compound, space group, case, functional, remark, result
V7SiAl4C4, #12, closely spaced impurity pair, r²SCAN, -, shortest distance between the two Si atoms 2.808 Å
Cs2GeF2Cl4, #139, "(100) facet, 10.5 Å thick film", GGA-PBEsol, -, ionization energy 6.64 eV
Mg2GaAl3O8, R3m, "neutral Mg vacancy (6-fold site), 56-atom cell", r²SCAN, -, theoretical widest gap near the Fermi level 3.711 eV; theoretical gap between filled and empty levels 0.262 eV
AlNi2TaTiSi3, #25, -, DFT-LDA, doubtful: the cell and its end members may not have kept one structure, energy of mixing from TiTaNi2Al4 and TiTaNi2Si4 in the Pmm2 structure -6.312 meV/atom